{"formula": "cubic Cs2TcBr6", "sg": "Fm-3m", "xc": "r²SCAN+rVV10", "average electron effective mass [m0]": 2.40}